MgRu2Al3, (110) film, about 9 Å thick (on the ordered crystal's own axes), with Ga for the outermost Al
functional: DFT (PBEsol)
density of states within about 0.2 eV of the Fermi level: 0.508 states/eV per atom

CoSn, (10-10) film, about 10 Å thick
functional: HSE06 hybrid DFT
density of states within about 0.2 eV of the Fermi level: 0.488 states/eV per atom